Computed values

BeZnS₂ (No. 122) | HSE06 | computed lowest direct bandgap: 4.152 eV
Ni₅SiSe₂, neutral nickel-on-selenium antisite defect (Ni_Se) in a sheet, supercell of 32 atoms | HSE06 (remark: doubtful: the moment doesn't fit the electron count, so bands are partly filled on this k-mesh) | computed highest occupied to lowest unoccupied eigenvalue gap: 0.000 eV | net μ_spin per cell: 7.897 μ_B | largest single-site spin moment (m_max): 1.209 μ_B
URuB4 (Cmmm), (010) surface, 14.0 Å film | r2SCAN+rVV10 | work function Φ: 3.2 eV
Pt8Si (I4/mmm) | PBEsol | volume: 15 Å³ per atom
Hf2Ta4NbC7 (I4mm) | PET-MAD-S 1.6 (machine-learned potential) | Voigt–Reuss–Hill shear modulus: 154.1 GPa | polycrystalline Young's modulus (Hill): 382.4 GPa | elastic stiffness constant C11: 448.9 GPa | elastic stiffness constant C12: 218.8 GPa | elastic stiffness constant C13: 71.38 GPa | elastic stiffness constant C33: 589.4 GPa
NiCuZnAl (No. 99), (110)-oriented surface, film thickness 4.1 Å | r2SCAN+rVV10 | surface energy σ: 1.8 J m-2
Sc₃TaNb₂C₆ (No. 12), (010)-oriented surface, film thickness 4.8 Å | HSE06 | DOS within ~0.2 eV of EF: 0.369 states/eV per atom
YGa5Al (P4/mmm), neutral Ga interstitial, 28-atom cell, from the pure elements | HSE06 (remark: doubtful: it includes the strain energy of another functional's geometry) | defect formation enthalpy ΔHf: 0.0 eV
V3SnO8 (P2), Bi substituting for V (site 2 of 3), 1 in 6 | HSE06 (remark: doubtful: it includes the strain energy of another functional's geometry) | substitution energy: 5.0 eV
In₅AlAs₃Sb₃ (No. 38), (010)-oriented surface, film thickness 8.6 Å | LDA | work function Φ: 4.6 eV
Ge₅Si₄C (No. 8), neutral silicon monovacancy (V_Si) (site 3 of 4), 30-atom supercell, elemental reference states | PBEsol | defect formation enthalpy ΔHf: 0.6 eV
chalcopyrite AgAlSe2 (I-42d), P substituting for Se, 1 in 16 | r2SCAN+D4 | net μ_spin per cell: 1 μ_B | largest single-site spin moment (m_max): 0.300 μ_B
In8PAs7 (Pm), neutral P-on-As antisite (site 2 of 7), 32-atom cell | B1WC | computed maximum gap around the Fermi energy: 0.212 eV | computed highest occupied to lowest unoccupied eigenvalue gap: 0.212 eV
Hf8Al2C3N3 (P-3m1), neutral N vacancy (site 1 of 2), 48-atom cell | r2SCAN | DOS within ~0.4 eV of EF: 0.286 states/eV per atom
melilite-type Sr₂CdGe₂OS₆ | SevenNet-0 (machine-learned potential) | Voigt–Reuss–Hill shear modulus: 14.39 GPa | polycrystalline Young's modulus (Hill): 38.27 GPa | elastic stiffness constant C11: 59.28 GPa | elastic stiffness constant C12: 29.83 GPa | elastic stiffness constant C13: 23.75 GPa | elastic stiffness constant C33: 63.23 GPa
RbPdF₆ (No. 166), (11-20)-oriented surface, film thickness 3.9 Å | r2SCAN | nearest-neighbor distance averaged over all atoms: 2.002 Å | slab thickness d between the centres of the outermost atoms: 2.608 Å | shortest interatomic distance d_min: 1.873 Å